With r2SCANh, we obtain for AuKO2 (space group Cmce) a magnetic moment of 0.00 Bohr magnetons per atom.

Calculations on Al2Cu3Pd3 (space group Pn-3m) with r2SCAN meta-GGA yield a magnetic moment of 0.00 Bohr magnetons per atom.